Relaxed structures from a DFT study of Ni on Ti's site at the coherent twin boundary through the cations on (111) in TiN (Fm-3m)

They can include metastable forms and reference structures, such as a clean host or a free molecule. Learned potentials proposed many of the starting structures, and made any amorphous part.

A guest at one site (N126NiTi125), relaxed in r2SCAN:
252
Lattice="8.9782 0 0 -4.4891 7.7754 0 0 0 34.3876" pbc="T T T"
Ti 7.476 0.855 1.14
Ti -0.003 3.461 1.148
Ti -1.494 6.044 1.148
Ti 4.477 6.049 1.14
Ti 1.494 0.864 1.158
Ti 4.486 0.87 1.157
Ti 2.995 3.452 1.157
Ti 5.989 3.459 1.157
Ti 1.507 6.055 1.151
N 3 6.917 2.342
N 0.001 1.736 2.367
N 2.993 1.729 2.377
N 5.983 1.734 2.369
N -1.495 4.322 2.376
N 1.493 4.313 2.371
N 4.492 4.316 2.369
N -2.986 6.91 2.367
N -0.009 6.913 2.371
Ti 2.991 5.211 3.543
Ti 1.518 7.762 3.543
Ti 4.458 7.759 3.547
Ti 3.003 0.031 3.622
Ti 1.527 2.587 3.622
Ti 4.47 2.582 3.626
Ti 7.483 2.586 3.582
Ti 0 5.185 3.596
Ti 5.98 5.189 3.582
N 1.409 0.814 4.723
N 4.565 0.848 4.774
N 7.476 0.862 4.817
N 0.003 3.452 4.828
N 3.016 3.531 4.774
N 5.988 3.459 4.826
N 1.497 6.049 4.815
N 4.484 6.045 4.817
N -1.499 6.054 4.828
Ti 0.012 1.737 6.046
Ti -2.98 6.918 6.046
Ti 2.984 6.908 6.02
Ni 2.539 1.467 6.065
Ti 5.92 1.738 6.053
Ti -1.491 4.324 6.065
Ti 1.526 4.265 6.057
Ti 4.464 4.26 6.053
Ti -0.033 6.966 6.057
N 5.982 0.005 7.231
N 8.975 0 7.229
N 7.484 2.584 7.227
N 0.009 5.19 7.224
N 2.994 5.179 7.231
N 5.978 5.191 7.227
N 1.467 2.63 7.274
N 4.541 2.623 7.254
N -1.479 7.732 7.274
Ti 1.512 0.874 8.524
Ti 4.479 0.88 8.505
Ti 7.482 0.857 8.522
Ti 3 3.441 8.505
Ti 6.012 3.472 8.545
Ti 1.503 6.053 8.52
Ti 4.482 6.052 8.522
Ti -0.019 3.469 8.551
Ti -1.495 6.026 8.551
N 0.005 0.004 9.821
N 5.985 0.004 9.819
N -1.495 2.59 9.826
N 1.496 2.599 9.825
N 4.498 2.598 9.821
N -2.995 5.188 9.826
N 0.005 5.187 9.822
N 2.995 5.182 9.819
N -1.492 7.773 9.825
Ti 0.004 1.727 10.994
Ti 2.994 1.73 11.011
Ti 5.988 1.729 10.994
Ti -1.492 4.323 11.022
Ti 1.5 4.323 10.994
Ti 4.491 4.323 10.994
Ti -2.993 6.918 10.994
Ti 0.004 6.915 10.994
Ti 2.996 6.915 11.01
N 1.497 0.866 12.23
N 4.493 0.866 12.227
N 7.484 0.866 12.228
N 0.003 3.457 12.228
N 2.995 3.46 12.227
N 5.987 3.458 12.227
N 1.499 6.05 12.227
N -1.494 6.051 12.228
N 4.491 6.05 12.228
Ti 0.004 0.003 13.468
Ti 2.996 -0.001 13.466
Ti 5.984 0.004 13.468
Ti -1.495 2.59 13.471
Ti 1.496 2.597 13.466
Ti 4.493 2.595 13.467
Ti -2.995 5.187 13.471
Ti 0.007 5.189 13.473
Ti 2.994 5.182 13.468
N 0.003 1.73 14.68
N 2.994 1.73 14.677
N 5.987 1.73 14.68
N -1.494 4.322 14.678
N 1.499 4.321 14.68
N 4.491 4.322 14.68
N -2.99 6.914 14.68
N 0.002 6.914 14.68
N 2.995 6.914 14.677
Ti 1.498 0.866 15.894
Ti 4.493 0.865 15.893
Ti 7.484 0.867 15.896
Ti 0.002 3.458 15.895
Ti 2.995 3.46 15.893
Ti 5.987 3.458 15.895
Ti -1.495 6.05 15.895
Ti 1.498 6.05 15.893
Ti 4.492 6.05 15.896
N 0.002 0.002 17.121
N 2.995 0.003 17.121
N 5.987 0.002 17.122
N -1.495 2.595 17.121
N 1.499 2.594 17.121
N 4.49 2.594 17.121
N -2.991 5.185 17.121
N 0.002 5.186 17.121
N 2.994 5.186 17.122
Ti 0.002 1.73 18.347
Ti 2.994 1.73 18.347
Ti 5.987 1.73 18.347
Ti -1.495 4.322 18.347
Ti 1.498 4.321 18.348
Ti 4.491 4.322 18.347
Ti -2.991 6.914 18.347
Ti 0.001 6.914 18.348
Ti 2.995 6.914 18.346
N 1.498 0.866 19.562
N 4.491 0.866 19.561
N 7.483 0.866 19.562
N 0.001 3.458 19.562
N 2.994 3.458 19.561
N 5.987 3.458 19.562
N -1.495 6.049 19.562
N 1.498 6.05 19.562
N 4.491 6.05 19.562
Ti 0.001 0.002 20.775
Ti 2.994 0.003 20.775
Ti 5.987 0.002 20.775
Ti -1.494 2.594 20.775
Ti 1.499 2.594 20.775
Ti 4.489 2.593 20.775
Ti -2.991 5.186 20.775
Ti 0.002 5.186 20.775
Ti 2.994 5.186 20.775
N 0.001 1.73 22.014
N 2.994 1.73 22.015
N 5.987 1.73 22.014
N -1.495 4.322 22.015
N 1.498 4.321 22.014
N 4.491 4.322 22.014
N -2.991 6.913 22.014
N 0.001 6.913 22.014
N 2.994 6.913 22.015
Ti 1.498 0.866 23.235
Ti 4.49 0.866 23.235
Ti 7.483 0.865 23.235
Ti 0.001 3.458 23.235
Ti 2.994 3.457 23.235
Ti 5.987 3.458 23.235
Ti -1.495 6.049 23.235
Ti 1.498 6.05 23.235
Ti 4.49 6.05 23.235
N 0.001 0.002 24.423
N 2.994 0.002 24.422
N 5.987 0.002 24.423
N -1.495 2.594 24.423
N 1.498 2.594 24.422
N 4.49 2.594 24.423
N -2.991 5.185 24.423
N 0.001 5.185 24.423
N 2.994 5.186 24.423
Ti 0.001 1.73 25.717
Ti 2.994 1.73 25.717
Ti 5.987 1.73 25.717
Ti -1.495 4.321 25.718
Ti 1.497 4.321 25.717
Ti 4.49 4.321 25.717
Ti -2.992 6.913 25.717
Ti 0 6.913 25.717
Ti 2.994 6.913 25.717
N 0.001 0.002 27.012
N 2.994 0.002 27.011
N 5.986 0.002 27.012
N -1.495 2.593 27.012
N 1.498 2.593 27.011
N 4.49 2.593 27.011
N -2.992 5.185 27.012
N 0.001 5.185 27.012
N 2.994 5.185 27.012
Ti 1.498 0.866 28.201
Ti 4.49 0.865 28.202
Ti 7.483 0.866 28.199
Ti 0.003 3.457 28.2
Ti 2.993 3.458 28.202
Ti 5.984 3.456 28.198
Ti 1.498 6.049 28.198
Ti 4.49 6.049 28.199
Ti -1.495 6.052 28.2
N 0 1.73 29.419
N 2.994 1.73 29.42
N 5.987 1.731 29.419
N -1.496 4.321 29.42
N 1.496 4.321 29.419
N 4.491 4.321 29.419
N -2.992 6.912 29.419
N 0 6.912 29.419
N 2.994 6.913 29.422
Ti 0.004 0.003 30.657
Ti 2.993 0.002 30.66
Ti 5.982 0.002 30.656
Ti -1.495 2.591 30.663
Ti 1.497 2.592 30.66
Ti 4.489 2.593 30.658
Ti -2.994 5.187 30.663
Ti 0.004 5.187 30.661
Ti 2.992 5.182 30.656
N 1.496 0.865 31.873
N 4.491 0.865 31.874
N 7.482 0.866 31.872
N 0.002 3.457 31.872
N 2.994 3.459 31.874
N 5.985 3.456 31.871
N -1.495 6.05 31.872
N 1.497 6.049 31.874
N 4.49 6.048 31.872
Ti 0.003 1.734 33.09
Ti 2.991 1.728 33.089
Ti 5.986 1.735 33.092
Ti -1.498 4.32 33.081
Ti 1.493 4.32 33.092
Ti 4.495 4.318 33.092
Ti -2.987 6.913 33.09
Ti -0.002 6.91 33.092
Ti 2.996 6.914 33.074
N 0.003 0.003 34.306
N 2.994 0.002 34.318
N 5.981 0.002 34.305
N -1.496 2.594 34.313
N 1.498 2.594 34.318
N 4.489 2.593 34.317
N -2.991 5.185 34.313
N -0.001 5.184 34.312
N 2.991 5.18 34.305

A guest at one site (N126NiTi125), relaxed in r2SCAN:
252
Lattice="8.9782 0 0 -4.4891 7.7754 0 0 0 34.3876" pbc="T T T"
Ti 4.498 0.865 1.149
Ti 0.01 3.492 1.11
Ti 2.998 3.464 1.149
Ti -1.46 6.039 1.11
Ti 1.474 6.035 1.116
Ti 1.481 0.855 1.189
Ti 7.518 0.865 1.184
Ti 5.983 3.455 1.163
Ti 4.508 6.079 1.184
N 0.017 1.782 2.323
N -2.938 6.899 2.323
N 2.967 6.897 2.32
N 3.001 1.733 2.364
N 5.99 1.728 2.371
N -1.498 4.319 2.365
N 1.503 4.321 2.371
N 4.491 4.324 2.371
N 0.004 6.918 2.371
Ti 2.938 0.001 3.567
Ti 6.003 0.007 3.57
Ti 1.469 2.544 3.567
Ti -1.461 2.562 3.565
Ti 4.492 2.594 3.6
Ti -3.001 5.23 3.565
Ti -0.006 5.181 3.575
Ti 3.007 5.196 3.57
Ni 4.063 7.53 3.906
N 1.56 0.901 4.832
N 4.484 0.863 4.821
N -0.002 3.455 4.811
N 2.989 3.452 4.821
N 5.982 3.454 4.819
N -1.499 6.047 4.811
N 1.486 6.042 4.819
N 7.401 0.93 4.865
N 4.506 5.945 4.865
Ti 0.003 1.704 5.989
Ti -1.512 4.311 6.035
Ti 1.484 4.306 6.033
Ti -3.013 6.927 5.989
Ti -0.018 6.909 6.033
Ti 2.998 1.732 6.088
Ti 5.971 1.727 6.093
Ti 4.481 4.309 6.093
Ti 2.98 6.905 6.053
N 1.483 2.583 7.225
N 4.489 2.592 7.248
N 7.483 2.587 7.227
N -0.009 5.179 7.221
N 2.982 5.185 7.231
N 5.982 5.188 7.227
N -1.511 7.769 7.225
N 1.492 7.766 7.231
N 4.482 7.771 7.22
Ti 1.486 0.858 8.517
Ti 4.482 0.856 8.527
Ti 7.478 0.863 8.523
Ti -0.007 3.452 8.517
Ti 2.982 3.455 8.527
Ti 5.986 3.456 8.532
Ti -1.504 6.044 8.517
Ti 1.483 6.041 8.526
Ti 4.487 6.045 8.523
N 1.491 2.586 9.816
N 4.484 2.589 9.824
N 7.476 2.587 9.818
N -0.005 5.181 9.815
N 2.989 5.182 9.819
N 5.978 5.181 9.818
N -1.504 7.774 9.816
N 1.493 7.774 9.819
N 4.483 7.772 9.814
Ti -0.005 1.726 11.007
Ti 2.986 1.725 11.011
Ti 5.98 1.724 11.012
Ti -1.499 4.319 11.007
Ti 1.491 4.317 11.011
Ti 4.483 4.318 11.012
Ti -2.997 6.909 11.007
Ti -0.006 6.908 11.011
Ti 2.989 6.91 11.005
N 1.492 0.862 12.227
N 4.485 0.862 12.226
N 7.478 0.861 12.227
N -0.005 3.454 12.226
N 2.988 3.454 12.226
N 5.981 3.454 12.226
N -1.501 6.045 12.226
N 1.492 6.045 12.226
N 4.484 6.046 12.227
Ti 1.493 2.591 13.464
Ti 4.484 2.589 13.465
Ti 7.479 2.591 13.465
Ti -0.005 5.181 13.464
Ti 2.988 5.182 13.465
Ti 5.983 5.182 13.465
Ti -1.499 7.773 13.464
Ti 1.492 7.773 13.465
Ti 4.486 7.774 13.464
N -0.003 1.726 14.679
N 2.989 1.726 14.68
N 5.983 1.726 14.679
N -1.5 4.318 14.68
N 1.493 4.318 14.679
N 4.486 4.319 14.679
N -2.996 6.91 14.679
N -0.003 6.91 14.679
N 2.99 6.91 14.68
Ti 1.494 0.863 15.895
Ti 4.487 0.863 15.896
Ti 7.479 0.863 15.896
Ti -0.003 3.455 15.896
Ti 2.99 3.455 15.896
Ti 5.983 3.455 15.896
Ti -1.499 6.046 15.896
Ti 1.493 6.046 15.896
Ti 4.486 6.046 15.896
N 2.991 -0.001 17.12
N 8.976 -0.001 17.12
N 1.494 2.591 17.12
N 4.487 2.591 17.12
N 7.48 2.591 17.12
N -0.002 5.183 17.12
N 2.99 5.183 17.12
N 5.983 5.183 17.12
N 1.494 7.775 17.12
Ti -0.001 1.727 18.345
Ti 2.991 1.727 18.345
Ti 5.984 1.728 18.345
Ti -1.498 4.319 18.345
Ti 1.494 4.32 18.345
Ti 4.488 4.319 18.345
Ti -2.994 6.911 18.345
Ti -0.001 6.911 18.345
Ti 2.992 6.911 18.344
N 1.496 0.864 19.561
N 4.488 0.864 19.561
N 7.481 0.864 19.561
N -0.001 3.456 19.561
N 2.992 3.456 19.561
N 5.985 3.456 19.561
N -1.497 6.048 19.561
N 1.496 6.048 19.561
N 4.488 6.047 19.561
Ti 0 0 20.776
Ti 2.993 0 20.775
Ti 5.985 0 20.775
Ti -1.496 2.592 20.775
Ti 1.496 2.592 20.775
Ti 4.489 2.592 20.776
Ti -2.993 5.184 20.775
Ti 0 5.184 20.775
Ti 2.992 5.184 20.775
N 0 1.729 22.013
N 2.993 1.729 22.013
N 5.986 1.729 22.013
N -1.496 4.32 22.013
N 1.497 4.32 22.014
N 4.49 4.32 22.013
N -2.992 6.912 22.013
N 0 6.912 22.014
N 2.993 6.912 22.013
Ti 1.497 0.865 23.233
Ti 4.49 0.865 23.234
Ti 7.483 0.865 23.233
Ti 0.001 3.457 23.234
Ti 2.994 3.457 23.234
Ti 5.986 3.457 23.234
Ti -1.495 6.048 23.234
Ti 1.497 6.048 23.234
Ti 4.49 6.048 23.233
N 0.002 0.002 24.421
N 2.994 0.001 24.422
N 5.987 0.001 24.422
N -1.494 2.593 24.422
N 1.498 2.593 24.422
N 4.491 2.593 24.423
N -2.991 5.185 24.422
N 0.002 5.185 24.422
N 2.994 5.185 24.422
Ti 0.003 1.73 25.716
Ti 2.996 1.73 25.716
Ti 5.988 1.73 25.716
Ti -1.494 4.322 25.716
Ti 1.5 4.322 25.716
Ti 4.492 4.322 25.716
Ti -2.99 6.914 25.716
Ti 0.003 6.914 25.716
Ti 2.996 6.914 25.715
N 0.004 0.003 27.01
N 2.997 0.003 27.01
N 5.989 0.003 27.01
N -1.493 2.594 27.01
N 1.501 2.595 27.01
N 4.493 2.595 27.012
N -2.989 5.186 27.01
N 0.004 5.187 27.012
N 2.997 5.186 27.01
Ti 1.502 0.868 28.198
Ti 4.494 0.868 28.205
Ti 7.486 0.867 28.2
Ti 0.004 3.458 28.194
Ti 2.998 3.459 28.205
Ti 5.991 3.459 28.206
Ti -1.493 6.05 28.194
Ti 1.502 6.051 28.194
Ti 4.494 6.05 28.2
N 0.006 1.733 29.419
N 2.997 1.731 29.417
N 5.991 1.731 29.417
N -1.49 4.324 29.417
N 1.502 4.323 29.418
N 4.494 4.324 29.417
N -2.986 6.915 29.419
N 0.006 6.915 29.418
N 2.996 6.914 29.418
Ti 0.003 0.002 30.663
Ti 2.997 0.011 30.659
Ti 5.995 0.01 30.658
Ti -1.496 2.594 30.657
Ti 1.508 2.591 30.659
Ti 4.494 2.595 30.651
Ti -2.991 5.184 30.657
Ti 0.005 5.187 30.65
Ti 3.006 5.187 30.658
N 1.503 0.868 31.873
N 4.495 0.867 31.871
N 7.489 0.867 31.875
N 0.005 3.457 31.867
N 2.998 3.46 31.871
N 5.993 3.461 31.873
N -1.493 6.052 31.867
N 1.506 6.054 31.866
N 4.495 6.053 31.875
Ti 0.008 1.731 33.08
Ti 3.001 1.733 33.096
Ti 5.992 1.731 33.087
Ti -1.482 4.328 33.092
Ti 1.497 4.328 33.084
Ti 4.495 4.324 33.087
Ti -2.986 6.918 33.08
Ti 0.007 6.909 33.084
Ti 2.996 6.914 33.092
N 0.008 0.005 34.312
N 2.997 0.006 34.311
N 5.995 0.008 34.315
N -1.491 2.593 34.313
N 1.503 2.593 34.311
N 4.496 2.597 34.314
N -2.99 5.188 34.313
N 0.013 5.192 34.277
N 3.004 5.188 34.315

A guest at one site (N126NiTi125), relaxed in r2SCAN:
252
Lattice="8.9782 0 0 -4.4891 7.7754 0 0 0 34.3876" pbc="T T T"
Ni 1.496 0.329 0.921
Ti 1.496 6.055 1.13
Ti 4.445 0.875 1.165
Ti 7.526 0.875 1.165
Ti 0.031 3.41 1.162
Ti 2.962 3.41 1.162
Ti 5.986 3.451 1.155
Ti -1.492 6.055 1.162
Ti 4.485 6.055 1.162
N 5.986 1.725 2.368
N -0.038 1.771 2.411
N 3.031 1.771 2.411
N -1.493 4.322 2.364
N 1.496 4.328 2.372
N 4.486 4.322 2.364
N -2.993 6.863 2.433
N -0.003 6.914 2.366
N 2.996 6.914 2.366
Ti 0.02 0.035 3.547
Ti 2.972 0.035 3.547
Ti 1.496 2.566 3.544
Ti 4.523 2.62 3.617
Ti 7.448 2.62 3.617
Ti 5.986 5.144 3.614
Ti -0.004 5.191 3.583
Ti 2.997 5.191 3.583
Ti 1.496 7.768 3.572
N 1.496 0.871 4.819
N 4.484 0.863 4.82
N 7.487 0.863 4.82
N 0.005 3.459 4.822
N 2.988 3.459 4.822
N -1.492 6.057 4.82
N 1.496 6.054 4.821
N 4.485 6.057 4.82
N 5.986 3.47 4.854
Ti 0.006 1.732 6.046
Ti 2.987 1.732 6.046
Ti 5.986 1.749 6.031
Ti -1.509 4.314 6.047
Ti 1.496 4.331 6.036
Ti 4.501 4.314 6.047
Ti -2.993 6.916 6.033
Ti 0.003 6.915 6.047
Ti 2.99 6.915 6.047
N 0 0.005 7.228
N 2.993 0.005 7.228
N 5.986 0.005 7.23
N -1.492 2.593 7.235
N 1.496 2.596 7.23
N 4.485 2.593 7.235
N -2.993 5.192 7.235
N 0 5.188 7.23
N 2.993 5.188 7.23
Ti 1.496 0.866 8.524
Ti 4.491 0.867 8.524
Ti 7.48 0.867 8.524
Ti 0.003 3.461 8.524
Ti 2.99 3.461 8.524
Ti 5.986 3.459 8.535
Ti -1.496 6.054 8.524
Ti 1.496 6.05 8.53
Ti 4.489 6.054 8.524
N -0.001 0.003 9.819
N 2.993 0.003 9.819
N 5.986 0.003 9.82
N -1.495 2.594 9.821
N 1.496 2.595 9.82
N 4.488 2.594 9.821
N -2.993 5.188 9.82
N 0 5.187 9.819
N 2.993 5.187 9.819
Ti -0.001 1.731 11.005
Ti 2.994 1.731 11.005
Ti 5.986 1.731 11.011
Ti -1.496 4.323 11.007
Ti 1.496 4.322 11.012
Ti 4.489 4.323 11.007
Ti -2.993 6.913 11.009
Ti 0 6.914 11.008
Ti 2.993 6.914 11.008
N 1.496 0.867 12.227
N 4.489 0.867 12.228
N 7.482 0.867 12.228
N 0 3.458 12.228
N 2.993 3.458 12.228
N 5.986 3.458 12.228
N -1.496 6.05 12.228
N 1.496 6.05 12.227
N 4.489 6.05 12.228
Ti 0 0.003 13.466
Ti 2.993 0.003 13.466
Ti 5.986 0 13.466
Ti -1.495 2.594 13.467
Ti 1.496 2.593 13.466
Ti 4.488 2.594 13.467
Ti -2.993 5.185 13.466
Ti 0.001 5.187 13.466
Ti 2.992 5.187 13.466
N 0 1.729 14.681
N 2.993 1.729 14.681
N 5.986 1.73 14.68
N -1.496 4.321 14.681
N 1.496 4.321 14.68
N 4.489 4.321 14.681
N -2.993 6.913 14.68
N 0 6.913 14.681
N 2.993 6.913 14.681
Ti 1.496 0.865 15.896
Ti 4.489 0.865 15.896
Ti 7.482 0.865 15.896
Ti 0 3.457 15.896
Ti 2.993 3.457 15.896
Ti 5.986 3.457 15.897
Ti -1.496 6.048 15.896
Ti 1.496 6.049 15.897
Ti 4.489 6.048 15.896
N 0 0.001 17.121
N 2.993 0.001 17.121
N 5.986 0.001 17.121
N -1.496 2.593 17.121
N 1.496 2.593 17.122
N 4.489 2.593 17.121
N -2.993 5.185 17.121
N 0 5.184 17.121
N 2.993 5.184 17.121
Ti 0 1.728 18.347
Ti 2.993 1.728 18.347
Ti 5.986 1.728 18.346
Ti -1.496 4.32 18.346
Ti 1.496 4.32 18.346
Ti 4.489 4.32 18.346
Ti -2.993 6.912 18.346
Ti 0 6.912 18.346
Ti 2.993 6.912 18.346
N 1.496 0.864 19.562
N 4.489 0.864 19.562
N 7.482 0.864 19.562
N 0 3.456 19.562
N 2.993 3.456 19.562
N 5.986 3.456 19.562
N -1.496 6.048 19.562
N 1.496 6.048 19.562
N 4.489 6.048 19.562
Ti 0.001 0 20.776
Ti 2.992 0 20.776
Ti 5.986 0 20.776
Ti -1.496 2.592 20.777
Ti 1.496 2.591 20.776
Ti 4.489 2.592 20.777
Ti -2.993 5.183 20.777
Ti 0 5.183 20.776
Ti 2.993 5.183 20.776
N 0 1.727 22.015
N 2.993 1.727 22.015
N 5.986 1.727 22.014
N -1.496 4.319 22.015
N 1.496 4.319 22.015
N 4.489 4.319 22.015
N -2.993 6.911 22.015
N 0.001 6.911 22.015
N 2.992 6.911 22.015
Ti 1.496 0.863 23.235
Ti 4.489 0.863 23.234
Ti 7.482 0.863 23.234
Ti 0 3.455 23.234
Ti 2.993 3.455 23.234
Ti 5.986 3.455 23.234
Ti -1.497 6.046 23.233
Ti 1.496 6.046 23.236
Ti 4.489 6.046 23.233
N 1.496 2.591 24.424
N 4.49 2.591 24.423
N 7.481 2.591 24.423
N -2.993 5.182 24.423
N 0.001 5.182 24.423
N 2.992 5.182 24.423
N -4.489 7.774 24.424
N -1.496 7.774 24.424
N 1.496 7.773 24.423
Ti 0 1.726 25.718
Ti 2.992 1.726 25.718
Ti 5.986 1.724 25.719
Ti -1.495 4.318 25.719
Ti 1.496 4.316 25.718
Ti 4.488 4.318 25.719
Ti -2.993 6.91 25.718
Ti 0 6.91 25.716
Ti 2.993 6.91 25.716
N 1.496 2.59 27.013
N 4.489 2.589 27.01
N 7.482 2.589 27.01
N 0 5.181 27.012
N 2.993 5.181 27.012
N 5.986 5.181 27.011
N -1.496 7.773 27.013
N 1.496 7.774 27.011
N 4.489 7.773 27.013
Ti 1.496 0.86 28.198
Ti 4.488 0.865 28.203
Ti 7.483 0.865 28.203
Ti -0.004 3.451 28.203
Ti 2.997 3.451 28.203
Ti 5.986 3.452 28.198
Ti -1.498 6.044 28.2
Ti 1.496 6.049 28.189
Ti 4.491 6.044 28.2
N 0.002 1.726 29.423
N 2.991 1.726 29.423
N 5.986 1.725 29.42
N -1.495 4.316 29.418
N 1.496 4.314 29.415
N 4.488 4.316 29.418
N -2.993 6.911 29.421
N -0.003 6.909 29.413
N 2.996 6.909 29.413
Ti 1.496 7.765 30.646
Ti 2.995 0 30.661
Ti 8.976 0 30.661
Ti 1.496 2.581 30.665
Ti 4.494 2.589 30.662
Ti 7.477 2.589 30.662
Ti 0.007 5.183 30.655
Ti 2.986 5.183 30.655
Ti 5.986 5.172 30.65
N 1.496 0.859 31.883
N 4.485 0.865 31.874
N 7.486 0.865 31.874
N 0.001 3.445 31.874
N 2.992 3.445 31.874
N 5.986 3.451 31.878
N -1.504 6.042 31.872
N 4.497 6.042 31.872
N 1.496 6.054 31.853
Ti 0.025 1.727 33.134
Ti 2.967 1.727 33.134
Ti 5.986 1.709 33.089
Ti -1.492 4.311 33.09
Ti 1.496 4.345 33.058
Ti 4.485 4.311 33.09
Ti -2.993 6.912 33.089
Ti 0.018 6.892 33.052
Ti 2.975 6.892 33.052
N 5.986 0 34.318
N -1.496 2.59 34.32
N 4.488 2.59 34.32
N 1.496 2.66 34.293
N -0.002 5.179 34.316
N 2.995 5.179 34.316
N 5.986 5.173 34.315
N -1.414 7.752 34.262
N 4.407 7.752 34.262
